First-principles data

With LAK, we obtain for the point defect Sn_Pb in PbCd2Te3 [#31] (1 in 4) a theoretical maximum gap around the Fermi energy of 1.466 eV and a theoretical energy gap between occupied and unoccupied states of 1.466 eV.
With HSE06, we obtain for the point defect Si_Ga in Nb6PdGa [#200] (1 in 4) an average DOS within approximately ±0.4 eV of the Fermi level of 0.948 states/eV per atom.
With TM, we obtain for Ta2TiO6 [#136] an average DOS within approximately ±0.4 eV of the Fermi level of 0.454 states/eV per atom, a spin polarization around the Fermi energy of 20.42 % and a max. atomic spin moment m_s of 0.907 μB.
Calculations on a BaSr4Zn(101) slab [#123] (11.6 Å film) with PBEsol yield a surface energy per unit area of 0.5 J m⁻².
Calculations on Al substituting for Si in Mg4TiSiO8 [C2/m] (1 in 4) with r2SCAN yield a lattice parameter a of 10.22 angstrom, a cell length b of 5.841 angstrom, a cell parameter along the c axis of 5.846 angstrom, a ⟨d_NN⟩ (dopant site, 6-fold coordination) of 1.957 angstrom and a volume change per atom of 0.693 %.
Calculations on a neutral S vacancy (site 4 of 4) in a sheet of ScPS4 (36-atom cell) with PBEsol (remark: doubtful) yield an E_vac − E_VBM of 6.2 eV.
Calculations on a GaAl2Sb3(010) slab [#9] (19.5 Å film) with HSE06 yield a surface energy per unit area of 0.6 J m⁻².
With BEEF-vdW, we obtain for Ni2AuCu [#99] a theoretical bandgap of 0.0 eV.